DFT results

formula & symmetry & system & method & mean lattice constant a (of the host's cell) [Å] \\
\hline
titanium nitride & Fm-3m & ordered substitutional alloy with O occupying 1/8 of the N sites, neutral Ti8N7O cell of symmetry Fm-3m & RPBE & 4.284 \\
molybdenum & Im-3m & ordered substitutional alloy with Te occupying 1/16 of the Mo sites, Mo15Te (Pm-3m), neutral cell & RPBE & 3.192 \\